Computed values

IrLi in P-6m2 was studied in r2SCAN, where its Li-site V_zz equals -0.26 ×10²¹ V/m², its η of the EFG at Li equals 0.00, its Li quadrupolar coupling constant C_Q (absolute value) equals 0.256 MHz and its highest ν_NQR(Li) equals 0.128 MHz. ZnCsPO4 in Pna2_1 was studied in r2SCAN, where its Cs-site V_zz equals 8.33 ×10²¹ V/m², its η of the EFG at Cs equals 0.88, its Cs quadrupolar coupling constant C_Q (absolute value) equals 0.691 MHz, its highest ν_NQR(Cs) equals 0.136 MHz, its Zn-site V_zz equals 1.82 ×10²¹ V/m² and its η of the EFG at Zn equals 0.52. Within r2SCAN+U, Ga2Cu3CaSb2O12 in Pn-3 is found to have a Ca-site V_zz of 0.00 ×10²¹ V/m², a Cu-site V_zz of -9.90 ×10²¹ V/m², a η of the EFG at Cu of 0.20, a Cu quadrupolar coupling constant C_Q (absolute value) of 52.6 MHz, a highest ν_NQR(Cu) of 26.5 MHz and a Ga-site V_zz of -0.45 ×10²¹ V/m². Within r2SCAN+rVV10, C14H8Br2S2 in C2/c is found to have a S-site V_zz of -23.5 ×10²¹ V/m², a η of the EFG at S of 0.77, a S quadrupolar coupling constant C_Q (absolute value) of 39.4 MHz, a highest ν_NQR(S) of 21.5 MHz, a Br-site V_zz of 73.7 ×10²¹ V/m² and a η of the EFG at Br of 0.08. Sr2Co2Ge2C in C2/m was studied in r2SCAN, where its Sr-site V_zz equals 2.22 ×10²¹ V/m², its η of the EFG at Sr equals 0.67, its Sr quadrupolar coupling constant C_Q (absolute value) equals 16.4 MHz, its highest ν_NQR(Sr) equals 2.63 MHz, its Co-site V_zz equals 2.97 ×10²¹ V/m² and its η of the EFG at Co equals 0.54. GaCuMg in Imma was studied in r2SCAN, where its Mg-site V_zz equals -0.34 ×10²¹ V/m², its η of the EFG at Mg equals 0.53, its Mg quadrupolar coupling constant C_Q (absolute value) equals 1.66 MHz, its highest ν_NQR(Mg) equals 0.473 MHz, its Cu-site V_zz equals -2.31 ×10²¹ V/m² and its η of the EFG at Cu equals 0.16. Within r2SCAN, GaInZnSe2S2 in C2 is found to have a Se-site V_zz of -19.2 ×10²¹ V/m², a η of the EFG at Se of 0.42, a S-site V_zz of -10.0 ×10²¹ V/m², a η of the EFG at S of 0.38, a S quadrupolar coupling constant C_Q (absolute value) of 16.8 MHz and a highest ν_NQR(S) of 8.59 MHz. La2SiBC in P2_1/m was studied in r2SCAN, where its C-site V_zz equals -1.77 ×10²¹ V/m² and its η of the EFG at C equals 0.74.